We ran optB88-vdW on a Sb substitutional on Te (Sb_Te) in MoSeTe in P-6m2, no. 187 (1 out of 8) and found that its calculated gap between filled and empty levels is 0.000 eV.
When the (110) facet of PbTe in Fm-3m, no. 225 (9.0 Å slab) is calculated with HSE, the electron affinity is 3.66 eV. When PbTe (cubic, Fm-3m) is measured, the electron affinity is 4.6 eV (298 K).
We ran r2SCAN+D3(BJ) on Sb substituting for Se (site 1 of 2) in Mo2SSe2Te in P3m1 (1 in 8) and found that its lattice constant a is 3.346 Å, its lattice constant c is 13.00 Å, its mean distance from the doped site to its 3 nearest neighbours is 2.735 Å and its change in volume per atom is 0.594 %.
We ran GGA-PBEsol on the (001) facet of ZrNb in P2_1/m, no. 11 (5.7 Å slab) and found that its work function is 3.38 eV.
We ran GGA-PBE on the (001) facet of Ta2TiGe2Si4 in C222, no. 21 (13.4 Å slab) and found that its mean distance to the nearest neighbour is 2.594 Å, its distance between the film's outermost nuclei is 11.37 Å and its shortest distance between two atoms is 2.575 Å.
We ran r2SCAN+D3(BJ) on a neutral O vacancy (site 3 of 4) in Li4SiO4 in P-1 (54-atom cell) and found that its calculated widest gap near the Fermi level is 3.475 eV and its calculated gap between filled and empty levels is 3.475 eV.
When the (001) surface of CsGaS2-mC16 in C2/c (8.3 Å film) is calculated with HSE, the electron affinity is 2.32 eV.
We ran GGA-PBEsol on MgAl2O4 in Imma, no. 74 and found that its lattice constant a is 5.661 Å, its lattice constant b is 5.729 Å and its lattice constant c is 8.062 Å.
When a Hg substitutional on Al (Hg_Al) (next to 8 Al, 3 Nb and 1 Ta) in ordered Ta0.5Nb0.5Al3 in C2/m, no. 12 (1 out of 18) is calculated with GGA-PBEsol, the lattice constant a is 9.439 Å, the lattice constant b is 3.835 Å, the lattice constant c is 7.661 Å, the mean distance from the doped site to its 12 nearest neighbours is 2.853 Å and the change in volume per atom is 1.409 %.
When a neutral As vacancy defect (Vac_As) (site 1 of 2) in ordered AlAs0.5Sb0.5 in Cm, no. 8 (supercell size: 32 atoms, reference: pure elements) is calculated with GGA-PBE, the defect formation energy is 3.61 eV.
When a 2D sheet of BiSb3S3Te3 in Cm, no. 8 (1L) is calculated with HSE06@PBE (remark: doubtful), the electron affinity is 4.75 eV.
When the (11-20) facet of BaHfS3 in P3m1, no. 156 (8.9 Å slab) is calculated with GGA-PBE (remark: doubtful: it includes the strain energy of another functional's geometry), the surface energy is -0.03 J/m2.